Calculated properties

G0W0@ωB97X-D3(BJ)//ωB97X-D3(BJ) gives gaseous InMe2(iPr-amd) (name: (N,N'-diisopropylacetamidinato)dimethylindium) (remark: not checked against measurements) an ionisation energy of occupied level 2, counted from the highest, degenerate levels grouped of 8.9 eV, an ionisation energy of occupied level 3, counted from the highest, degenerate levels grouped of 9.2 eV, an ionisation energy of occupied level 4, counted from the highest, degenerate levels grouped of 10.1 eV, an ionisation energy of occupied level 5, counted from the highest, degenerate levels grouped of 11.2 eV, an ionisation energy of occupied level 6, counted from the highest, degenerate levels grouped of 12.1 eV and an ionisation energy of occupied level 7, counted from the highest, degenerate levels grouped of 12.2 eV. HSE06 ΔSCF on r2SCAN+rVV10 geometries predicts that a C atom (bonded to 2 H and 2 C) of intact adsorbed (3-aminopropyl)triethoxysilane on (-111)-oriented monoclinic ZrO2 after surface hydroxylation (4.5 × 10¹⁴ OH/cm² in bridging sites) (areal coverage of 0.75 per square nanometer) (remark: its lab check passed, but had no case like this; a bond of the surface opens) has a C 1s core-level binding energy (CLBE, from the surface's pre-adsorption vacuum level, aligned to one measured peak) of 290.20 eV. r2SCAN+rVV10 predicts that the etch step I2(g) → I (held as an anion, near the surface but with no covalent bond to it) + I (on a further Si), with the surface's Si-Si parted, and Si-H formed (the first reaction of I2 near the Si-Si back bond of (*Si)SiI3; once the site has reacted with 2 HI) on Si(100)-(2×1):H with one H per dimer atom (simulation cell of 1.18 nm²) (remark: not checked against measurements) has an adsorption energy ΔE_ads of the unreacted species (more negative = more strongly bound) of -0.51 eV and a reaction energy from separated reactants to product of 0.11 eV. r2SCAN+rVV10 gives a coherently strained Ti film on bare cubic TaN(100) (remark: this method missed its lab check on wetting; includes a change of the substrate itself; a soft, vacancy-free slab, unlike the real crystal) a layer 3 addition energy per atom, relative to the equilibrium bulk metal of 0.15 eV. LC-ωPBE-D3(BJ)/SMD//B3LYP-D4 predicts that the aqueous cleavage of the Ge-Si bond of Ge(SiH3)2F-SiH3 (a cluster model of SiGe) by OH⁻ (3 further explicit waters, etchant at 1 mol/L, associative path) (remark: this method missed its lab check; ωB97M-V's barriers for Ge and SiGe are far above those from measured etch rates) has a largest free energy barrier at 25 °C measured from the reactants or any preceding minimum of 122.3 kJ mol⁻¹ and a lg(k/s⁻¹) per bond from Eyring theory at 25 °C and c(etchant) = 1 mol/L of -8.6. DD-PBE0 on HSE06 geometries predicts that the H_i-Ti_Hf complex in ordered Hf0.5Zr0.5O2 (space group Pc) (polar orthorhombic phase, Hf and Zr in alternate (001) planes, charge -3, spin 1, about C1 symmetry, nucleus: Hf with 7 O at 2.06 to 2.23 Å, 3.47 Å from the atom with the most spin) (remark: hardly checked against measurements for such a metal; the isotropic part lacks core polarization) has an isotropic hyperfine coupling constant of ¹⁷⁷Hf of 5.23 MHz and a dipolar ¹⁷⁷Hf hyperfine coupling constant T (A∥ = a_iso + 2T) of -0.15 MHz. r²SCAN predicts that an In atom (bonded to 5 O; 2.64 Å from the defect) at an O vacancy (charge +2; the missing O was bonded to 4 In; nearest metals In at 2.4 Å, In at 2.4 Å, In at 2.6 Å, In at 2.7 Å and Ga at 3.3 Å) in amorphous multicomponent oxide with In, Ga and Zn cations in a mole ratio of 3:2:1 (remark: not checked against measurements; a learned potential made the glass; includes a lasting rearrangement of the glass; without the cell's charged background, about 0.2 eV higher per unit of positive charge; with the core hole its sign may differ) has a ΔEB(In 1s, initial state) with respect to the pristine-film In average of -0.04 eV and an In 1s binding energy shift without final-state effects, relative to the same atom in the absence of the defect of 0.10 eV. r²SCAN gives a Zn atom (neighbours O at 1.85, 1.88, 2.13 and 2.25 Å; nearest metal Ga at 3.03 Å; 2.21 Å from the defect) at an O vacancy (charge +2; the missing O was bonded to 2 Ga and 2 Zn; nearest metals Ga at 2.1 Å, Zn at 2.2 Å, Zn at 2.5 Å, Ga at 2.6 Å and Ga at 3.4 Å) in amorphous In-Ga-Zn oxide (In:Ga:Zn = 1:2:1) (remark: not checked against measurements; a learned potential made the glass; without the cell's charged background, about 0.2 eV higher per unit of positive charge; with the core hole its sign may differ) a ΔEB(Zn 1s, initial state) with respect to the pristine-film Zn average of 0.96 eV and a Zn 1s binding energy shift without final-state effects, relative to the same atom in the absence of the defect of 1.02 eV. ωB97X-D3(BJ) gives the gas-phase oxygen transfer Ir(Me-amd)(CO) + N2O → IrO(Me-amd)(CO) + N2 (Me-amd: N,N'-dimethylacetamidinate) a length of the newly formed Ir–O bond in the first product of 1.79 angstrom, an Ir-O Mayer BO (bond formed, product 1) of 1.57 and a Hirshfeld charge of Ir in the first product of 0.21 e. PBEsol ΔSCF on r2SCAN+rVV10 geometries gives a C atom (bonded to H, 2 C and Mg; one of 3 alike) of intact adsorbed MgCp2 on clean (-111) face of HfO2 in the monoclinic phase (areal coverage of 0.76 per square nanometer) (remark: its lab check passed, but had no case like this; partly dissociated, with a bond stretched by over 18%) a C 1s core-level binding energy (CLBE, from the surface's pre-adsorption vacuum level, aligned to one measured peak) of 289.37 eV. DD-PBE0 on HSE06 geometries gives the Zn_Ga-Fe_Ga complex in wurtzite gallium nitride (space group P63mc) (charge -1, spin 5/2, about Cs symmetry, nucleus: Ga with 4 N at 1.91 to 1.96 Å, 3.16 Å from the atom with the most spin, mean of 2 alike) (remark: the isotropic part lacks core polarization) a Fermi contact term for ⁶⁹Ga of 9.68 MHz and a ⁶⁹Ga anisotropic hyperfine parameter b (A∥ = a + 2b) of 1.40 MHz. r2SCAN+rVV10 predicts that a 2-atom Zn cluster on bare β-Mo2N(001) (unreacted with the surface) (remark: this method missed its lab check; the slab's magnetism may be an artefact) has an energy of the heaped or upright form relative to the flat-lying form of 0.93 eV. PBEsol on r2SCAN+rVV10 geometries gives a free-standing rock-salt (Fm-3m) AlN(100) slab with 8 cation layers (double-sided adsorption, 3 H2O per side per (2×2) cell of 32 Å²) (remark: not checked against measurements) a parent bulk energy referenced to wurtzite (P63mc) of 207.2 meV per cation. r²SCAN predicts that O interstitial near the amorphous ZrO2/amorphous Al2O3 interface (in amorphous Al2O3, 5.5 Å away from interface 1, relaxed coordination 2 × Al + 1 × O in charge state 0 and 4 × Al in charge state -2) (remark: one site in one model; a metastable level in HSE06; includes a wider rearrangement of the stack; the same calculation in HSE06 missed its lab check) has an E(-1/-2) − EV, with EV of amorphous ZrO2 of 1.16 eV. GGA-PBEsol predicts that isolated Au(ads) at step B (triangular microfacet) of Ag(111) (remark: the same calculation in r2SCAN+rVV10 missed its lab check on barriers) has an Ea for hopping on the upper terrace of 0.085 eV, an Ed for hopping along the lower side of the step edge of 0.444 eV, a barrier for adatom descent by rolling over the step edge, from the upper-edge site of 0.397 eV, an ES barrier for descent by hopping, E_saddle(step) − E_saddle(terrace) of 0.251 eV, an activation energy for step descent via the exchange mechanism, starting at the upper edge of 0.188 eV and an Ehrlich-Schwoebel (ES) barrier, exchange mechanism, as descent saddle minus terrace saddle of 0.042 eV. r2SCAN+rVV10 predicts that an adsorbed Mn monomer on Cu(111) stretched biaxially by 3% (remark: this method missed its lab check on metal adatoms) has an adsorption energy relative to the free atom (negative = bound) of -2.696 eV.